At the r2SCAN+rVV10 level, the reaction OctPO3H2 → C8H18O3P* + H* (by O-H scission; OctPO3H2 = octylphosphonic acid) on clean ruthenium (0001) surface (1.57 nm² cell) (remark: not checked against measurements) shows a reaction energy (from the separated reactants to the adsorbed products) of -3.31 eV.
At the HSE06 ΔSCF on r2SCAN+rVV10 geometries level, a Hf atom (in Cl3Hf; bonded to 3 Cl, and to 3 O of the surface) of the adsorbed product of the step HfCl4 → HfCl3* + Cl* on pristine α-Al<sub>2</sub>O<sub>3</sub>(0001) (coverage 0.73 per nm²) (remark: not checked against measurements; the product may have lower forms; less sure for a transition metal in a compound) shows a core-level Hf 4f7/2 binding-energy shift (relative to Hf bonded to 4 Cl in gaseous HfCl4) of -1.84 eV.
According to r2SCAN+rVV10, the reaction GeH3SiH3(g) → GeH3* + SiH3* (dissociative adsorption) at two bonded surface atoms (bare Si and bare Si) on otherwise H-covered Si(110) (1.25 nm² cell) has a change in the cell's outward dipole (at the transition state, from the surface before the step) of 0.03 e Å, a Hirshfeld charge of the reacting Ge atom (at the transition state) of 0.16 e and a change in the cell's outward dipole (with the products adsorbed, from the surface before the step) of 0.04 e Å.
At the ωB97M-V//ωB97X-D3(BJ) level, gaseous Sn(GeH3)Cl3 (name: trichloro(germyl)tin) shows a Cl 3p share of the extra electron's orbital in the relaxed anion of 35 %, a Sn 5s share of the extra electron's orbital in the relaxed anion of 26 %, a Sn 5p share of the extra electron's orbital in the relaxed anion of 26 %, a Ge 4p share of the extra electron's orbital in the relaxed anion of 5 % and a root-mean-square radius of the extra electron's orbital in the relaxed anion of 2.3 Å.
According to scalar-relativistic LDA, an isolated pair of neutral Si and Sc atoms (lowest electronic state found, head-on collision, by centre-of-mass energy) (remark: not checked against measurements) has a distance of closest approach (at 1000 eV) of 0.4338 Å and a distance of closest approach (at 3000 eV) of 0.278 Å.
At the B2GP-PLYP-D3(BJ)//ωB97X-D3(BJ) level, gaseous Zn(NHtBu)⁺ (singlet, cation of: (tert-butylamido)zinc) (remark: the ion is at best metastable) shows an electronic energy of the triplet relative to the singlet of 0.29 eV.
According to r2SCAN ΔSCF on HSE06 geometries, an O atom (bonded to 4 Al at 1.80 to 2.25 Å; 4.6 Å from the defect's centre; 1.3 Å into the amorphous Al2O3 from the interface) at an O vacancy (charge 0; 0.5 Å into the amorphous SiO2 from the interface) in a stack of amorphous SiO<sub>2</sub> capped with amorphous Al<sub>2</sub>O<sub>3</sub> (remark: atoms' shifts narrowly missed their lab check; one small model of the interface) has a core-level O 1s binding-energy shift (relative to the mean line inside the amorphous Al2O3 without the defect) of 0.00 eV.
At the LAK on r2SCAN geometries level, an O atom (bonded to 1 In, 1 Ga and 1 Zn; 3.79 Å from the defect) at an O vacancy holding one H (charge +1; as H on metal; the missing O was bonded to 2 In and 1 Ga; nearest metals Ga at 1.9 Å, In at 2.1 Å, In at 2.7 Å, In at 3.5 Å and In at 3.6 Å) in InGaZnO<sub>4</sub> with an amorphous structure (remark: such values missed their lab check; a learned potential made the glass) shows a quadrupole coupling C_Q of ¹⁷O of 4.30 MHz.
At the r2SCAN-D4/SMD//B3LYP-D4 level, F⁻-mediated splitting of AlF<sub>2</sub>(H<sub>2</sub>O)-OAl(OH)<sub>2</sub>(H<sub>2</sub>O) (Al<sub>2</sub>O<sub>3</sub> model cluster) at its Al–O bond under aqueous conditions (3 further explicit waters, etchant at 1 mol/L, a path on which the metal first binds the new group) (remark: this method missed its lab check; the metal has fewer neighbors than in many solids, so may react far more easily than its film; the metal may hold too few waters; ωB97M-V's barriers on metals are below measured ones; forms with a further bridge, which can be much lower, were left out) shows a Gibbs energy barrier at 25 °C (largest rise from the reactants or any minimum reached first) of 32.1 kJ/mol and a log10 of the Eyring rate per bond in s⁻¹ (25 °C, 1 mol/L of etchant) of 7.2.
According to PBE0-D3(BJ)//ωB97X-D3(BJ), the gas-phase dissociative ionization e⁻ + AlEt2 → AlEt + C2H5⁺ + 2 e⁻ (remark: not checked against measurements) has a thermochemical threshold energy at 0 K of 9.90 eV.
According to transition-state theory on optB88-vdW//r2SCAN+rVV10, the reaction Hf(MeCp)2Me(OMe) → C14H19HfO* + H* (by C-H scission; Hf(MeCp)2Me(OMe) = methoxo(methyl)bis(methylcyclopentadienyl)hafnium) at a full inhibitor layer of acetylacetone (enol) (bound by Hacac → C5H7O2* + ½ H2; 2.7 per nm²) on clean tungsten (110) surface (1.48 nm² cell, gas at 10 Pa) (remark: not checked against measurements; an unconfirmed saddle; with estimated vibrations) has a Arrhenius activation energy of the reaction from the adsorbed state (250 °C) of 1.72 eV, a log10 of the rate constant of the reaction from the adsorbed state in s⁻¹ (250 °C) of -5.9, a log10 of the reverse rate constant in s⁻¹ (250 °C) of 5.7 and a log10 of the reaction probability per collision (250 °C) of -16.3.
According to HSE06 on r2SCAN geometries, an O atom (bonded to 2 In and 1 Zn; 2.94 Å from the defect) at interstitial H (charge -1; as H on metal; nearest metals Zn at 1.7 Å, In at 1.8 Å, In at 2.4 Å, In at 3.1 Å and Zn at 3.6 Å) in a-In–Ga–Zn–O with cation ratio In:Ga:Zn = 2:1:2 (remark: such values missed their lab check; a learned potential made the glass; usually not the lowest form at this charge) has a quadrupole coupling C_Q of ¹⁷O of 5.69 MHz.
According to PBEsol on r2SCAN+rVV10 geometries, a perovskite (SrHfO<sub>3</sub>)_8 cell with 1 O missing and Sr occupying 1 of the Hf positions (lowest arrangement found, stress-free, space group P1, pseudocubic axes a ≤ b ≤ c) (remark: not checked against measurements) has a mean Born effective charge of Sr along a of 2.58 e, a mean Born effective charge of Sr along b of 2.51 e, a mean Born effective charge of Sr along c of 2.52 e, a mean Born effective charge of Hf along a of 5.22 e, a mean Born effective charge of Hf along b of 5.46 e and a mean Born effective charge of Hf along c of 5.45 e.
According to scalar-relativistic PBE0, an isolated pair of neutral Br and Mo atoms (lowest electronic state found, relative to the separate atoms) (remark: not checked against measurements) has an interaction energy (1.3 Å apart) of 50.05 eV, an interaction energy (1.4 Å apart) of 32.15 eV, an interaction energy (1.5 Å apart) of 20.31 eV, an interaction energy (1.6 Å apart) of 12.23 eV, an interaction energy (1.8 Å apart) of 2.894 eV and an interaction energy (2 Å apart) of -1.250 eV.
According to r²SCAN, an In atom (bonded to 5 O; 3.83 Å from the defect) at interstitial H (charge +1; as a hydroxyl; nearest metals Zn at 2.5 Å, In at 2.6 Å, In at 2.9 Å, In at 3.1 Å and Ga at 3.2 Å) in a-In–Ga–Zn–O with cation ratio In:Ga:Zn = 4:2:3 (remark: not checked against measurements; a learned potential made the glass; without the cell's charged background, about 0.2 eV higher per unit of positive charge; with the core hole its sign may differ) has an initial-state In 1s binding-energy shift (relative to its element's mean in the defect-free film) of 0.39 eV and an initial-state In 1s binding-energy shift (relative to the same atom without the defect) of 0.08 eV.
According to r²SCAN, a free-standing (100) nanofilm (thickness 1.04 nm) of ruthenium aluminide (RuAl) in Pm-3m (7 atomic layers, both faces Al-terminated, with 5.6 Cl atoms/nm² adsorbed in an ordered layer on the top face, 300 K, current along [010]) (remark: not checked against measurements) has a ballistic conductance per width of 10.1 G₀/nm, a ballistic conductance per cross-sectional area of 0.752 ×10¹⁵ S/m², a ratio to the bulk's ballistic conductance per area of 0.594, a ratio to the bulk's conductivity (at the same constant relaxation time) of 0.482 and a ratio to the clean film's ballistic conductance (along the same crystal direction) of 0.996.